a calculation of effective masses (r2SCAN on HSE06's structure, without spin-orbit coupling) predicts that wurtzite GaN [P63mc] has a VB1–VB2 splitting at the VBM of 0.00 eV.
r2SCAN+rVV10 predicts that the Au1 Ca1 In2(010) surface [#63] has a vacuum work function of 3.29 eV.
r2SCAN+U gives Fe9Ti7O24 [P1] a rigidity modulus of 56 GPa and an E-modulus of 154 GPa.
DFT-r2SCAN predicts that Al1 Fe2 Ti1 [#225] has a maximum magnetic moment on an individual atom of 1.88 Bohr magnetons, a μ_0M of 0.27 T, a modulus of the electron spin polarization P(E_F) of 67 % and a ferromagnetic stabilization energy relative to the lowest competing magnetic order of 64 meV per magnetic atom. Experimentally, Al1 Fe2 Ti1 (phase not stated) has a saturation moment per atom of 0.0275 μB (4.2 K).
DFT-r2SCAN gives As1 Mg2 P3 Sn2 [#5] a calculated E_gap of 1.55 eV.
DFT-r2SCAN gives the (101) surface of La2B3C2 [Cmmm] an E_surf of 1.01 J/m².
DFT-r2SCAN gives B1 S3 Tl1 [#14] a bulk modulus K of 22 GPa.
Boltzmann equation in r2SCAN+U gives ScV2O6 [P21] (temperature: 300, grain: 20) (remark: without scattering by spins) a κ_l,avg (300 K, phonon BTE, r2SCAN+U) of 4.18 W/m·K, a lattice thermal conductivity along the least conductive direction at 300 K (BTE, r2SCAN+U) of 3.52 W/m·K, a ratio of κ_ph along the most conductive direction to that along the least conductive (300 K, Boltzmann equation, r²SCAN+U) of 1.49 and an average κ_lat (r2SCAN+U, 300 K, grain size 20 nm) of 2.73 W/m·K.
DFT-r2SCAN predicts that Nb2 O8 Rb3 Sc1 [#164] has a magnetic moment of 0.00 μ_B/atom.
r2SCAN+D4 predicts that TiOBr [Pmmn] has a formation energy of -2.44 eV atom⁻¹.
DFT-PBEsol predicts that the Ag3 Al5 Ba1(112) surface [#63] has a vacuum work function of 3.75 eV.
DFT-r2SCAN gives A-site-ordered perovskite SmCu3Fe4O12 a formation energy of -1.59 eV atom⁻¹.
r2SCAN+rVV10 predicts that the (01-12) surface of In2Se [P-3m1] has a vacuum work function of 3.83 eV.
DFT-r2SCAN predicts that Li1 Mg8 Sc2 [#139] has a density of 1.98 g/cm³, a formation energy with respect to competing phases of 9 meV/atom, a cohesive energy (E_coh) of 2.15 eV atom⁻¹ and an electronic DOS g(E_F) of 0.58 per eV per atom.
r2SCAN+rVV10, without spin-orbit coupling, over all directions gives As2 O1 Sr4 [#139] a CBM effective mass of 0.31 m₀.
r2SCAN+U predicts that Cu5 Fe1 O8 [#216] has a formation energy of -0.80 eV atom⁻¹.
r2SCAN+rVV10 predicts that the α-SrSiO3(10-1) surface [#15] has an E_surf of 0.86 J/m².
DFT (LDA) predicts that the (0001) surface of Y5N4 [P-3m1] has a vacuum work function of 4.37 eV.
r2SCAN+rVV10 predicts that β-GeS2 [#14] has a magnetic moment of 0.00 μ_B/atom.
DFT-r2SCAN predicts that Mg3 Os1 Sc2 [#123] has a formation energy of -0.26 eV atom⁻¹.
r2SCAN+U+rVV10 gives Li7 O16 W5 [#1] a magnetic moment of 0.00 μ_B/atom.
DFT-r2SCAN predicts that the Ca3 Nb2 O8(11-23) surface [#166] (remark: perhaps lowered by a distortion) has an E_surf of 0.73 J/m².
DFT-HSE06 gives Ca2 O4 Pt1 [#55] a formation energy of -2.03 eV atom⁻¹.
r2SCAN with the gap of HSE06, with independent particles gives Ba1 Ga1 La1 O4 [#19] (gap: HSE06, wavelength: 208, period: 108, width: 32, height: 162) a film RI at 208 nm of 2.55 and a film extinction coefficient at 208 nm of 0.07.